{"formula": "a-SiO2 slab with 4.1 surface OH per nm²", "case": "reaction OH* + PhCOOH → C7H5O2* + H2O (PhCOOH = benzoic acid), lateral cell area: 1.45 nm²", "xc": "HSE06-D3(BJ)//r2SCAN+rVV10", "remark": "r2SCAN+rVV10 missed its lab check on barriers; an unconfirmed saddle; one patch of a glass that a learned potential made; the slab has a lower form", "surface reaction barrier starting from the adsorbed state [eV]": 1.20, "transition-state energy relative to the separated reactants [eV]": -0.33}